adsorbate-free Ge(100) with buckled Ge-Ge dimers in a p(2×2) arrangement, C atom (in C2H5; bonded to 2 H and C, and to Ge of the surface) of reacted ZnEt2 (split into C2H5Zn (on Ge) and C2H5 (on Ge)), 0.78 nm⁻² coverage by r²SCAN ΔSCF on r²SCAN+rVV10 geometries (remark: not checked against measurements; other products may be lower) → core-level C 1s binding-energy shift (relative to C bonded to 2 H, C and Zn in gaseous ZnEt2) -0.56 eV, initial-state part of the C 1s shift (relative to C bonded to 2 H, C and Zn in gaseous ZnEt2) 1.41 eV, final-state (screening) part of the C 1s shift (relative to C bonded to 2 H, C and Zn in gaseous ZnEt2) -1.97 eV
the gas-phase dissociative ionization e⁻ + EtCOMe → CH3C(O)CH2⁺ (rearranged) + CH3 + 2 e⁻, parent molecule: 2-butanone by PBE0-D3(BJ)//ωB97X-D3(BJ) → thermochemical onset at 0 K 10.36 eV
a-InGaZnO4 with OH coverage of 6.9 nm⁻², Cl atom (bonded to In of the surface; accepting an H bond from O) of reacted HCl (split into Cl (on In) and H (on O)), 0.86 nm⁻² coverage by r²SCAN on r²SCAN+rVV10 geometries (remark: one small patch, and a learned potential made the glass; the surface is metastable, as it has a lower form; other products may be lower) → Bader effective charge of chlorine in the ground state -0.67 e, Cl Bader charge (core-hole state, incl. hole charge) 0.07 e, screening electrons gained by the adsorbate with the core hole (Bader count, which overstates charge transfer) 0.26
bare α-Al2O3(0001), surface O atom (bonded to 3 Al, and to Ga of the adsorbate; 0.1 Å below the adsorbate-free surface's top heavy atom) beside intact adsorbed GaEt3, coverage 0.73 per nm² by r²SCAN ΔSCF on r²SCAN+rVV10 geometries (remark: its lab check passed, but had no case like this; at best metastable, as a reacted form is lower) → BE(O 1s) relative to E_vac of the surface prior to adsorption (single-line experimental calibration) 535.98 eV, O 1s relative binding energy (substrate line set to zero) 0.64 eV, initial-state contribution to the O 1s core-level shift relative to the substrate peak 0.70 eV, final-state (screening) contribution to the O 1s binding energy shift from the substrate line -0.06 eV
hydroxylated monoclinic HfO2(-111), with 2.3 terminal OH and 2.3 bridging OH per nm², reaction O-H* + O-Hf(OMe)3* → (O)2Hf(OMe)2* + MeOH (later ligand exchange; following O-H* + Hf(OMe)4 → O-Hf(OMe)3* + MeOH; the grafted Hf is bonded to two O of the surface), 1.31 nm² cell by ωB97M-V//r²SCAN+rVV10 (remark: not checked against measurements) → net reaction energy to the desorbed, separated products 3.71 eV, E_rxn to the isolated products, best site sampled 2.26 eV, surface reaction energy excluding product desorption 2.00 eV, desorption energy of the volatile product 1.71 eV
gaseous NbH3, name: niobium trihydride by B2GP-PLYP-D3(BJ)//ωB97X-D3(BJ) (remark: the singlet is spin-contaminated, so the true gap is probably about twice this; a structure keeps a stray imaginary mode) → singlet–triplet electronic energy gap (E_S − E_T) 0.27 eV
bare Si(100), with buckled dimers (p(2×2)), band of the symmetric Si-C stretch of CH3 bonded to Si (one mode per cell) at the reacting site after the step SiMe3(NMe2) → SiMe3* + NMe2*, 1.2 nm² cell by rev-vdW-DF2 (remark: not checked against measurements; the product may have lower forms) → absolute IR intensity A per cell (E-field perpendicular to the surface) 3.2 km/mol
Si substituting for Sc at the Σ5 (310)[001] symmetric tilt grain boundary in L12 Al3Sc, substituting on the most compressed Sc site, one solute atom per 1.06 nm² by r2SCAN (remark: not checked against measurements) → bulk-to-segregation-site energy difference for the solute, substitutional in bulk Al3Sc as reference (negative = exothermic segregation) -0.29 eV
CdF⁺ + F dissociation pathway of isolated CdF2⁺ by ωB97M-V//ωB97X-D3(BJ) (remark: not checked against measurements) → dissociation energy (T = 0 K) 0.51 eV
pristine Ru(0001), reaction [C4H9S]* + Hf(NEtMe)4 → NEtMe* + [C4H9S]Hf(NEtMe)3 (Hf(NEtMe)4 = tetrakis(ethylmethylamido)hafnium) at a full inhibitor layer of butanethiol (bound by BuSH → C4H9S* + ½ H2; 5.7 per nm²), A = 1.57 nm², P = 10 Pa by transition-state theory on rev-vdW-DF2//r²SCAN+rVV10 (remark: not checked against measurements; a surface atom is drawn up, over an unknown barrier; an inhibitor lifts off the surface, over an unknown barrier; from a constrained structure, not a true saddle; with estimated vibrations) → log10 of the surface reaction rate constant relative to the adsorbed state, k in s⁻¹, T = 250 °C -66.6
beryllium- and titanium-codoped wurtzite GaN, with 4.17% and 4.17% of cation sites occupied, respectively, fully relaxed, single Ga44Be2Ti2N48 SQS by HSE06 (remark: not checked against measurements) → clamped static relative permittivity perpendicular to the c axis 9.68, static relative permittivity ε_r along c at constant strain 10.93
non-crystalline In–Ga–Zn oxide with [In]:[Ga]:[Zn] = 3:2:1, In atom (neighbours O at 2.11, 2.14, 2.19, 2.20, 2.21 and 2.38 Å; nearest metal Zn at 2.97 Å; 5.03 Å from the defect) at an O vacancy (charge +1; the missing O was bonded to 2 In and 2 Ga; nearest metals In at 2.1 Å, Ga at 2.3 Å, In at 2.3 Å, Ga at 2.4 Å and In at 3.0 Å) by HSE06 on r²SCAN geometries (remark: not checked against measurements; a learned potential made the glass; it may ionize in a larger cell; this method's Ga and In couplings were 30 to 70% too small in two measured radicals; the isotropic part lacks core polarization; this form is never the stable one in HSE06) → ¹¹⁵In isotropic hyperfine coupling constant 215 MHz, ¹¹⁵In hyperfine coupling tensor principal component (smallest in magnitude) 214 MHz, principal hyperfine parameter A_ii of ¹¹⁵In (second largest in magnitude) 214 MHz, largest-magnitude principal value of the ¹¹⁵In hyperfine tensor 218 MHz
TaN [P-6m2], WC-type phase, preloaded to 2 GPa in hydrostatic tension, then stretched along [2-1-10], other stresses kept at their preload values, stress and strain measured from the preloaded state by r2SCAN → tensile Cauchy stress σ at a strain of 15% 56.9 GPa, tensile Cauchy stress σ at a strain of 17.5% 61.1 GPa, tensile Cauchy stress σ at a strain of 20% 64.0 GPa, tensile Cauchy stress σ at a strain of 22.5% 65.7 GPa, tensile Cauchy stress σ at a strain of 25% 66.1 GPa, tensile Cauchy stress σ at a strain of 27.5% 65.9 GPa
CH3CHCH2* → CH3CHCH* + H* on the Al-terminated Al3Ti(110) surface by r²SCAN+rVV10//rev-vdW-DF2 (remark: not checked against measurements) → energy change of the surface reaction, each species adsorbed on its own 0.01 eV
(012) twin interface in monoclinic ZrO2 by r2SCAN (remark: not checked against measurements; a lower structure may exist; may depend on the cell's size) → separation work 1.91 J m-2
gaseous GaF(OH), name: fluoro(hydroxo)gallium by binary-encounter-Bethe (BEB) theory on Hartree-Fock orbitals with an ωB97M-V threshold (remark: not checked against measurements) → Maxwell-averaged electron ionisation rate coefficient ⟨σv⟩ at T_e = 2 eV 8.6e-17 m³/s, Maxwell-averaged electron ionisation rate coefficient ⟨σv⟩ at T_e = 3 eV 7.1e-16 m³/s, Maxwell-averaged electron ionisation rate coefficient ⟨σv⟩ at T_e = 5 eV 5e-15 m³/s, Maxwell-averaged electron ionisation rate coefficient ⟨σv⟩ at T_e = 10 eV 2.9e-14 m³/s
gaseous WHF3⁺, doublet, cation of: trifluorohydridotungsten by ωB97X-D3(BJ) → lowest integrated spin density on a single F atom (Hirshfeld partitioning) 0.02, highest Hirshfeld-partitioned spin population at a single F center 0.10
reaction hfac* + HI* → Hhfac* + I* on Rh(111), Hhfac: hexafluoroacetylacetone (enol), hfac: hexafluoroacetylacetonate by harmonic transition-state theory on optB88-vdW//rev-vdW-DF2 (remark: the same calculation in rev-vdW-DF2 missed its lab check on barriers; a lower minimum lies just before the saddle) → log₁₀(k_1/s⁻¹), forward step, per site with θ = 1 for each adsorbed reactant, T = 200 °C 12.7, log₁₀(k_1/s⁻¹), forward step, per site with θ = 1 for each adsorbed reactant, T = 300 °C 12.5, log₁₀(k_1/s⁻¹), forward step, per site with θ = 1 for each adsorbed reactant, T = 400 °C 12.3
amorphous SiO2 dried to 1.4 free OH per nm², with strained Si atoms exposed, reaction MoCl5 → MoCl4* + Cl* at a full inhibitor layer of (dimethylamino)trimethylsilane (bound by SiMe3(NMe2) → SiC3H9* + C2H6N*; 0.7 per nm²), A = 1.45 nm², P = 10 Pa by transition-state theory on optB88-vdW//r²SCAN+rVV10 (remark: not checked against measurements; one patch of a glass that a learned potential made; the product can fall back, so it assumes a further step that takes 1 s; the slab has a lower form; with estimated vibrations) → base-10 logarithm of the per-site net rate in s⁻¹ at 250 °C, assuming no competing reactions -2.5, base-10 logarithm of the per-site net rate in s⁻¹ at 400 °C, assuming no competing reactions -4.8, base-10 logarithm of the per-site net rate in s⁻¹ at 550 °C, assuming no competing reactions -6.3
bulk CoCl2 [R-3m], etch reaction CoCl2(s) + HBr(g) → CoClBr(g) + HCl(g) by rev-vdW-DF2//r²SCAN+rVV10 (remark: only r2SCAN+rVV10 has a lab check's verdict) → total reaction energy per atom removed 1.76 eV
gaseous AlMe(OH2)⁺, doublet, cation of: aqua(methyl)aluminium by ωB97X-D3(BJ) → zero-point energy 1.646 eV, lowest harmonic vibrational wavenumber 83 cm-1, maximum harmonic vibrational wavenumber 3826 cm-1
bond scission of adsorbed CH3 that gives CH2* and H* on iridium (211) by harmonic transition-state theory on r²SCAN+rVV10//rev-vdW-DF2 (remark: the same calculation in rev-vdW-DF2 missed its lab check on barriers) → log₁₀ of the forward rate constant k_f (s⁻¹) at 200 °C 12.2, log₁₀ of the forward rate constant k_f (s⁻¹) at 300 °C 12.4, log₁₀ of the forward rate constant k_f (s⁻¹) at 400 °C 12.5, log10 of the reverse reaction rate per site in s⁻¹ at unit coverages and 300 °C 7.6
the reaction SiF2CH3* → SiFCH3* + F* on Si-terminated C54-TiSi2(111) by optB88-vdW//rev-vdW-DF2 (remark: not checked against measurements) → energy change of the surface reaction, each species adsorbed on its own 0.30 eV
isolated system of one neutral helium atom and one neutral yttrium atom, unrestricted formalism, lowest electronic state obtained by scalar-relativistic ωB97M-V (remark: unlike r2SCAN's) → net number of unpaired electrons at 0.1 Å 3, net number of unpaired electrons at 0.125 Å 3, net number of unpaired electrons at 0.2 Å 3, net number of unpaired electrons at 0.25 Å 3, net number of unpaired electrons at 0.7 Å 1, net number of unpaired electrons at 0.8 Å 1
antipolar orthorhombic (Pbca) ZrO2 with Y on 12.5% of the cation sites and compensating vacancies on 3.12% of the O sites, with the dopants clustered on neighbouring sites, Zr28Y4O62 supercell, zero stress by r²SCAN+rVV10 → V/N_cation 34.41 Å3
the reaction Mo(EtCp)* → Mo(cyclo[C(CH2CH2)CHCHCHCH])* + H* on Mo(110) by RPBE//rev-vdW-DF2 → reaction barrier measured from the adsorbed reactant 0.88 eV
amorphous In-Ga-Zn oxide (In:Ga:Zn = 2:2:1), O atom (bonded to 2 In and 2 Zn at 2.02 to 2.19 Å), defect-free, quenched sample 8 by r²SCAN with semicore states (remark: such values missed their lab check; a learned potential made the glass) → ¹⁷O quadrupolar coupling constant C_Q 1.39 MHz
aqueous reaction Si(NH2)2F-NH2 + F⁻ (Si–N cleavage, SiN_x cluster model), 3 added explicit waters, c(etchant) = 1 mol/L, along the associative path by ωB97M-V/SMD//B3LYP-D4 (remark: this method missed its lab check) → electronic energy change on forming the reactant complex from the isolated reactants -42.6 kJ mol⁻¹, electronic energy of transition state 1 (silicon–oxygen bond formation) referenced to the infinitely separated reactants -9.5 kJ mol⁻¹, relative electronic energy of the first intermediate (adduct, separated reactants = 0) -22.4 kJ mol⁻¹, ΔE_elec of transition state TS2 (2-fold H transfer) vs. separated reactants 8.7 kJ mol⁻¹, relative electronic energy of the second intermediate (adduct, separated reactants set to zero) -91.2 kJ mol⁻¹, ΔE(IM3, adduct) relative to separated reactants -91.3 kJ mol⁻¹
bare W(110) surface, C atom (bonded to 2 H, O and C) of intact adsorbed BuOH, 0.88 nm⁻² coverage by r²SCAN ΔSCF on r²SCAN+rVV10 geometries (remark: not checked against measurements) → core-level C 1s binding-energy shift (relative to C bonded to 2 H, O and C in gaseous BuOH, after adding the adsorbate-free surface's work function) -0.47 eV, initial-state part of the C 1s shift (relative to C bonded to 2 H, O and C in gaseous BuOH, after adding the adsorbate-free surface's work function) 1.87 eV, final-state (screening) part of the C 1s shift (relative to C bonded to 2 H, O and C in gaseous BuOH, after adding the adsorbate-free surface's work function) -2.34 eV
interstitial Cl in amorphous In-Ga oxide (In:Ga = 2:1), at a site where it rests at charge -1 as a chloride ion, with Cl bonded to Ga at 2.33 Å, In at 2.64 Å, In at 2.92 Å, Fermi level at the conduction band minimum, against ½Cl2 by DD-PBE0 (remark: a learned potential made the glass; not checked against measurements; one site in one model; includes a lasting rearrangement of the glass) → defect formation energy, q = -1 -0.75 eV
polar orthorhombic Hf0.5Zr0.5O2 (space group 29) with a cation-site Ce fraction of 6.25%, coherent with the (111) plane of the polar phase at +2% biaxial strain, in its own most stable orientation, one SQS supercell (Hf15Zr15Ce2O64) by r²SCAN+rVV10 (remark: not checked against measurements) → shortest axis of the pseudocubic unit cell 5.113 angstrom, median of the three pseudocubic lattice parameters 5.126 angstrom, longest pseudocubic lattice parameter 5.315 angstrom
initially bare AlN(10-10), after adsorbing 8.6 H per nm², 0.93 nm² cell by r²SCAN+rVV10 → mean Bader charge of added H bonded to 1 Al -0.77 e, average H-Al distance for added H with 1 bonded Al neighbors 1.597 angstrom